First-principles data

the reaction Mo(CH2CHCH2)Cp(CO)2* + H* → MoCp(CO)2* + CH3CHCH2* on Mo(111) by optB88-vdW//rev-vdW-DF2 (remark: the same calculation in rev-vdW-DF2 missed its lab check; the path may rise further; only an estimate, as no saddle converged) -> activation barrier with respect to the separately adsorbed reactants 0.87 eV
Ru(CH2CHCHCH2)(CO)3* + O* -> Ru(CH2CHCHCH)(CO)3* + OH* on Ru (0001) by optB88-vdW//rev-vdW-DF2 (remark: the same calculation in rev-vdW-DF2 missed its lab check; a much lower path may exist) -> activation barrier with respect to the separately adsorbed reactants 2.47 eV
CCHCHCHCHC* + O* -> CCHCHCCHC* + OH* on Rh (111) by optB88-vdW//rev-vdW-DF2 (remark: the same calculation in rev-vdW-DF2 missed its lab check) -> activation barrier with respect to the separately adsorbed reactants 1.37 eV